Calculated properties

Q: What does transition-state theory on r2SCAN+rVV10 (no better than guessing on published processes) give for the initial uptake of (diisopropylamino)silane after the inhibitor (dimethylamino)trimethylsilane (100 Pa; a full layer wherever it stays) on bare Mo(110) versus amorphous Si3N4 with 4.3 NH2 and 4.3 NH per nm² (precursor at 10 Pa) (remark: this method missed its lab check on sticking probabilities; first steps on ideal surfaces, not a film's selectivity; one patch of a glass that a learned potential made; the slab has a lower form; this approach missed its lab check on selectivity; uptake on Mo(110) may be too high; uptake on Si3N4 may be too low)?
A: The log10 of the Mo(110)/Si$_{3}$N$_{4}$ uptake rate ratio at 150 °C is 12.6, the log10 of the Mo(110)/Si$_{3}$N$_{4}$ uptake rate ratio at 250 °C is 11.4 and the log10 of the Mo(110)/Si$_{3}$N$_{4}$ uptake rate ratio at 350 °C is 10.6.